Computed values

At the r2SCAN level, Br1 Gd3 O4 (Cmcm) shows a Neel temperature of 6.1 K, a mean field temperature of 14 K and a Curie Weiss temperature of -25 K.

At the r2SCAN+rVV10 level, Al1 Ba2 Sb2 (Ibam) shows a volume of 36.1 Å³ per atom.